Task: estimate the r2SCAN result for CaLa2Si2 [P4/mbm].
Answer: interband ε2 (0.5 eV) 8.6, interband ε2 (0.75 eV) 8.9, interband ε2 (1 eV) 15, interband ε2 (1.25 eV) 17, interband ε2 (1.5 eV) 20 and interband ε2 (2 eV) 20

Task: estimate the r²SCAN shifted to the HSE06 gap result for Tl3(SeO4)F [P-43m].
Answer: refractive index at long wavelengths 1.97, electronic permittivity 3.88, refractive index at 589 nm 2.04, Abbe number 19, onset of direct absorption at 1 per μm 4.06 eV and theoretical onset above band gap 0.54 eV

Task: estimate the r2SCAN result for face-centered cubic protactinium.
Answer: absorption of a small sphere in water (400 to 700 nm) 8.0 μm²/μm³ and absorption of a small sphere in water (700 to 1350 nm) 2.3 μm²/μm³

Task: estimate the r2SCAN result for CoAl3 [P63/mmc].
Answer: states at the Fermi level 0.17 per eV per atom